Calculated properties

diamond (carbon), substitutional scandium atom, most stable configuration of each charge state / hybrid DFT (HSE06) / Ω_rel at q = 0: 12.8 Å3 / lower bound over defect orientations of the formation energy change per unit tensile biaxial strain in the (001) plane, defect charge 0: -707 meV/% / maximum dE_f/dε over defect orientations for biaxial tensile strain in the (001) plane, charge state 0: -641 meV/% / strain sensitivity of the defect formation energy under [110] uniaxial tensile stress, signed minimum over orientations (q = 0): -486 meV/% / strain sensitivity of the defect formation energy under [110] uniaxial tensile stress, signed maximum over orientations (q = 0): -214 meV/%